Calculated properties

We ran PBEsol + Landauer transport on the Σ13 (31-40) twin boundary in WC-type WC (remark: the same calculation in r2SCAN missed its lab check on pure metals' clean boundaries) and found that its resistance-area product is 17.2 fΩ m², its average probability of electron reflection is 83.8 % and its G/A (Landauer) is 0.04860 ×10¹⁵ S/m².